Calculations on an O atom (bonded to 2 Ga and 1 Zn; 2.39 Å from the defect) at an O vacancy (charge +2; the missing O was bonded to 2 In and 2 Zn; nearest metals In at 2.4 Å, Zn at 2.4 Å, In at 2.4 Å, Zn at 2.5 Å and Zn at 3.2 Å) in amorphous InGaZnO4 (cooled at 270 K/ps) with LAK on r²SCAN geometries (remark: such values missed their lab check; a learned potential made the glass) yield a C_Q (e²qQ/h) of ¹⁷O of 4.19 MHz.